Task: estimate the r2SCAN+rVV10 result for an MFM capacitor at 0 V (ferroelectric: Pca21 ZrO₂ (111), both electrodes: N-terminated VN (111)) (6 cation planes thick, rocksalt VN coherently strained to the film, sharp interfaces, no domain walls, polarization with respect to cubic fluorite, plane number increasing across the film in the polarization direction) (remark: not checked against measurements; the electrode is strained by up to 6.5%; an electrode reconstructed).
Answer: out-of-plane polar shift between the cation and anion sublattices at cation layer 1 0.17 Å, out-of-plane polar shift between the cation and anion sublattices at cation layer 2 0.18 Å, out-of-plane polar shift between the cation and anion sublattices at cation layer 3 0.19 Å, out-of-plane polar shift between the cation and anion sublattices at cation layer 4 0.19 Å, out-of-plane polar shift between the cation and anion sublattices at cation layer 5 0.18 Å and out-of-plane polar shift between the cation and anion sublattices at cation layer 6 0.10 Å

Task: estimate the r2SCAN+rVV10 result for a shorted PbTiO₃-based FeCAP (P4mm phase, (001) orientation) with Pt(001) electrodes (13 cation planes thick, ending in PbO, fcc Pt strained to fit the film, abrupt single-domain model, planes counted from the interface that the polarization points away from) (remark: not checked against measurements).
Answer: out-of-plane polar shift between the cation and anion sublattices at cation layer 1 0.46 Å, out-of-plane polar shift between the cation and anion sublattices at cation layer 2 0.31 Å, out-of-plane polar shift between the cation and anion sublattices at cation layer 3 0.45 Å, out-of-plane polar shift between the cation and anion sublattices at cation layer 4 0.33 Å, out-of-plane polar shift between the cation and anion sublattices at cation layer 5 0.45 Å and out-of-plane polar shift between the cation and anion sublattices at cation layer 6 0.33 Å

Q: What does r2SCAN+rVV10 give for a shorted KNbO₃-based FeCAP (P4mm phase, (001) orientation) with Ir(001) electrodes (17 cation planes thick, ending in KO, fcc Ir strained to fit the film, abrupt single-domain model, planes counted from the interface that the polarization points away from) (remark: not checked against measurements)?
A: The out-of-plane polar shift between the cation and anion sublattices at cation layer 1 is 0.46 Å, the out-of-plane polar shift between the cation and anion sublattices at cation layer 2 is 0.07 Å, the out-of-plane polar shift between the cation and anion sublattices at cation layer 3 is 0.11 Å, the out-of-plane polar shift between the cation and anion sublattices at cation layer 4 is 0.13 Å, the out-of-plane polar shift between the cation and anion sublattices at cation layer 5 is 0.08 Å and the out-of-plane polar shift between the cation and anion sublattices at cation layer 6 is 0.13 Å.

Q: What does r2SCAN+rVV10 give for wurtzite Al₀.₆₇Sc₀.₃₃N(0001) sandwiched between short-circuited Ru(0001) electrodes (8 cation planes thick, ordered alloy with zigzag chains of the rarer cation, hcp Ru strained to fit the film, abrupt single-domain model, planes counted from the interface that the polarization points away from) (remark: not checked against measurements)?
A: The out-of-plane polar shift between the cation and anion sublattices at cation layer 1 is 0.51 Å, the out-of-plane polar shift between the cation and anion sublattices at cation layer 2 is 0.51 Å, the out-of-plane polar shift between the cation and anion sublattices at cation layer 3 is 0.51 Å, the out-of-plane polar shift between the cation and anion sublattices at cation layer 4 is 0.52 Å, the out-of-plane polar shift between the cation and anion sublattices at cation layer 5 is 0.52 Å and the out-of-plane polar shift between the cation and anion sublattices at cation layer 6 is 0.51 Å.

Task: estimate the r2SCAN+rVV10 result for a shorted BaTiO₃-based FeCAP (P4mm phase, (001) orientation) with Pd(001) electrodes (16 cation planes thick, ending in TiO2 below and BaO above, fcc Pd strained to fit the film, abrupt single-domain model, polarized toward the top interface, planes counted from the interface that the polarization points away from) (remark: not checked against measurements).
Answer: out-of-plane polar shift between the cation and anion sublattices at cation layer 1 0.11 Å, out-of-plane polar shift between the cation and anion sublattices at cation layer 2 0.12 Å, out-of-plane polar shift between the cation and anion sublattices at cation layer 3 0.15 Å, out-of-plane polar shift between the cation and anion sublattices at cation layer 4 0.13 Å, out-of-plane polar shift between the cation and anion sublattices at cation layer 5 0.15 Å and out-of-plane polar shift between the cation and anion sublattices at cation layer 6 0.13 Å

Task: estimate the r2SCAN+rVV10 result for a shorted capacitor of tetragonal (P4mm) PbTiO3 (001) between SrO-ended SrRuO3(001) electrodes (25 cation planes thick, ending in TiO2, cubic perovskite SrRuO3 strained to fit the film, abrupt single-domain model, planes counted from the interface that the polarization points away from) (remark: not checked against measurements).
Answer: out-of-plane polar shift between the cation and anion sublattices at cation layer 1 0.24 Å, out-of-plane polar shift between the cation and anion sublattices at cation layer 2 0.27 Å, out-of-plane polar shift between the cation and anion sublattices at cation layer 3 0.23 Å, out-of-plane polar shift between the cation and anion sublattices at cation layer 4 0.28 Å, out-of-plane polar shift between the cation and anion sublattices at cation layer 5 0.22 Å and out-of-plane polar shift between the cation and anion sublattices at cation layer 6 0.28 Å

Task: estimate the r2SCAN+rVV10 result for a wurtzite Al₀.₇₅Sc₀.₂₅N(0001) thin-film capacitor with its top and bottom W(110) electrodes shorted together (8 cation planes thick, ordered alloy with zigzag chains of the rarer cation, bcc W strained to fit the film, abrupt single-domain model, planes counted from the interface that the polarization points away from) (remark: not checked against measurements; the electrode is strained by up to 6.7%).
Answer: out-of-plane polar shift between the cation and anion sublattices at cation layer 1 0.57 Å, out-of-plane polar shift between the cation and anion sublattices at cation layer 2 0.57 Å, out-of-plane polar shift between the cation and anion sublattices at cation layer 3 0.57 Å, out-of-plane polar shift between the cation and anion sublattices at cation layer 4 0.57 Å, out-of-plane polar shift between the cation and anion sublattices at cation layer 5 0.57 Å and out-of-plane polar shift between the cation and anion sublattices at cation layer 6 0.57 Å

Q: What does r2SCAN+rVV10 give for a shorted capacitor of wurtzite AlN (0001) between Mo(110) electrodes (8 cation planes thick, bcc Mo strained to fit the film, abrupt single-domain model, planes counted from the interface that the polarization points away from) (remark: not checked against measurements)?
A: The out-of-plane polar shift between the cation and anion sublattices at cation layer 1 is 0.60 Å, the out-of-plane polar shift between the cation and anion sublattices at cation layer 2 is 0.59 Å, the out-of-plane polar shift between the cation and anion sublattices at cation layer 3 is 0.60 Å, the out-of-plane polar shift between the cation and anion sublattices at cation layer 4 is 0.60 Å, the out-of-plane polar shift between the cation and anion sublattices at cation layer 5 is 0.60 Å and the out-of-plane polar shift between the cation and anion sublattices at cation layer 6 is 0.60 Å.

Q: What does r2SCAN+rVV10 give for (0001)-oriented wurtzite ZnO between short-circuited oxygen-terminated RuO₂(101) electrodes (8 cation planes thick, rutile RuO2 strained to fit the film, abrupt single-domain model, planes counted from the interface that the polarization points away from) (remark: not checked against measurements)?
A: The out-of-plane polar shift between the cation and anion sublattices at cation layer 1 is 0.57 Å, the out-of-plane polar shift between the cation and anion sublattices at cation layer 2 is 0.58 Å, the out-of-plane polar shift between the cation and anion sublattices at cation layer 3 is 0.59 Å, the out-of-plane polar shift between the cation and anion sublattices at cation layer 4 is 0.59 Å, the out-of-plane polar shift between the cation and anion sublattices at cation layer 5 is 0.59 Å and the out-of-plane polar shift between the cation and anion sublattices at cation layer 6 is 0.59 Å.

Q: What does r2SCAN+rVV10 give for a shorted capacitor of wurtzite AlN (0001) between Co(0001) electrodes (8 cation planes thick, hcp Co strained to fit the film, abrupt single-domain model, planes counted from the interface that the polarization points away from) (remark: not checked against measurements; an electrode reconstructed)?
A: The out-of-plane polar shift between the cation and anion sublattices at cation layer 1 is 0.57 Å, the out-of-plane polar shift between the cation and anion sublattices at cation layer 2 is 0.59 Å, the out-of-plane polar shift between the cation and anion sublattices at cation layer 3 is 0.59 Å, the out-of-plane polar shift between the cation and anion sublattices at cation layer 4 is 0.59 Å, the out-of-plane polar shift between the cation and anion sublattices at cation layer 5 is 0.59 Å and the out-of-plane polar shift between the cation and anion sublattices at cation layer 6 is 0.59 Å.

Task: estimate the r2SCAN+rVV10 result for a polar orthorhombic ZrO₂(111) thin film (space group Pca2_1) with tungsten (111) top and bottom electrodes shorted together (6 cation planes thick, bcc W strained to fit the film, abrupt single-domain model, polarization counted from cubic fluorite, planes counted from the interface that the polarization points away from) (remark: not checked against measurements; the electrode is strained by up to 7.2%).
Answer: out-of-plane polar shift between the cation and anion sublattices at cation layer 1 0.20 Å, out-of-plane polar shift between the cation and anion sublattices at cation layer 2 0.18 Å, out-of-plane polar shift between the cation and anion sublattices at cation layer 3 0.18 Å, out-of-plane polar shift between the cation and anion sublattices at cation layer 4 0.18 Å, out-of-plane polar shift between the cation and anion sublattices at cation layer 5 0.19 Å and out-of-plane polar shift between the cation and anion sublattices at cation layer 6 0.25 Å

Task: estimate the r2SCAN+rVV10 result for a shorted BaTiO₃-based FeCAP (P4mm phase, (001) orientation) with Pt(001) electrodes (9 cation planes thick, ending in BaO, fcc Pt strained to fit the film, abrupt single-domain model, planes counted from the interface that the polarization points away from) (remark: not checked against measurements).
Answer: out-of-plane polar shift between the cation and anion sublattices at cation layer 1 0.38 Å, out-of-plane polar shift between the cation and anion sublattices at cation layer 2 0.15 Å, out-of-plane polar shift between the cation and anion sublattices at cation layer 3 0.17 Å, out-of-plane polar shift between the cation and anion sublattices at cation layer 4 0.17 Å, out-of-plane polar shift between the cation and anion sublattices at cation layer 5 0.16 Å and out-of-plane polar shift between the cation and anion sublattices at cation layer 6 0.17 Å

Q: What does r2SCAN+rVV10 give for a polar orthorhombic Hf₀.₅Zr₀.₅O₂(111) thin film (space group Pca2_1) with rhodium (111) top and bottom electrodes shorted together (d = 8 cation planes, ordered cation sublattice, fcc Rh strained to be commensurate with the film, one domain, abrupt junctions, P referred to cubic fluorite and pointing toward higher plane numbers) (remark: not checked against measurements)?
A: The out-of-plane polar shift between the cation and anion sublattices at cation layer 1 is 0.14 Å, the out-of-plane polar shift between the cation and anion sublattices at cation layer 2 is 0.18 Å, the out-of-plane polar shift between the cation and anion sublattices at cation layer 3 is 0.17 Å, the out-of-plane polar shift between the cation and anion sublattices at cation layer 4 is 0.17 Å, the out-of-plane polar shift between the cation and anion sublattices at cation layer 5 is 0.17 Å and the out-of-plane polar shift between the cation and anion sublattices at cation layer 6 is 0.17 Å.